We ran r²SCAN+rVV10 on the band of the Si-O stretch of OH bonded to Si (mixed with the motion of the slab's own bonds; bend of OH bonded to Si; 5 modes per cell) at the reacting site before the step Hf-O-H* + TiCl4 → Hf-O-TiCl3* + HCl (earlier: HfCl4 binds at O-H and loses Cl as HCl, then H2O replaces the grafted group's Cl with OH, releasing HCl (three times)) on α-cristobalite SiO2(101) surface with 4.9 single silanol groups per nm² (A_cell = 1.6 nm²) and found that its avg. bond length (stretching bonds) is 1.620 angstrom, its axial component of the bond's Cartesian interatomic force constant is 27.8 eV/Å² and its share of the assigned vibration in the band is 65 %.